H/Si0.5Ge0.5(100)-(2×1) at a coverage of one H on each dimer atom, etch step (*GeH)(*Si)2SiH + Cl2(g) → (*Si)2SiHCl + *GeHCl (Cl2 breaking the Si-Ge dimer bond), at the Si that starts bonded to H at 1.49, Si at 2.35, Si at 2.36 and Ge at 2.46 Å, whose 2.46 Å bond breaks, 1.22 nm² cell by RPBE//r2SCAN+rVV10 (remark: not checked against measurements; one random arrangement of the alloy; the molecule's second half may instead land elsewhere or escape) => energy change on forming the product from the separated reactants -2.37 eV
reaction Mo(CH2CHCH2)Cp(CO)2* + O* → Mo(CH2CHCH2)Cp(CO)* + CO2* on Mo(111) by RPBE//rev-vdW-DF2 (remark: this method puts whole depositions too far uphill; an adsorbate's ring lies on the surface, and has nearly left its metal) => reaction energy for separately adsorbed reactants and products -0.13 eV
reaction Al(CH3CH(CH2)CH3)(Me-amd)* → Al(CH3CH(CH2)CH3)* + Me-amd* on Al/Cu-terminated η2-CuAl(001) (axes b < c < a), Me-amd: N,N'-dimethylacetamidinate by RPBE//rev-vdW-DF2 (remark: this method puts whole depositions too far uphill) => reaction energy for separately adsorbed reactants and products -0.12 eV
the reaction (Cp)* → cyclo[CCHCHCHCH]* + H* on Mo/Si-terminated tetragonal MoSi2(110) by RPBE//rev-vdW-DF2 (remark: not checked against measurements) => reaction energy for separately adsorbed reactants and products 0.02 eV